Calculated properties

- Mo_Ni substitution at the Σ3 (111)[11̄0] STGB in CsCl-type NiAl, solute coverage of 1.76 nm⁻²: PBEsol (remark: not checked against measurements) energy of segregation from the same kind of site in bulk NiAl to the most stable site (negative if bound) -0.28 eV